Calculated properties

Task: estimate the DFT-PBEsol result for 6R-tantalum(IV) sulfide.
Answer: density of states within about 0.4 eV of the Fermi energy 0.513 states/eV per atom